Task: estimate the HSE result for Pd3AuSn2Sb6 [R-3] (remark: doubtful: it includes the strain energy of another functional's geometry).
Answer: enthalpy of formation -0.3 eV/atom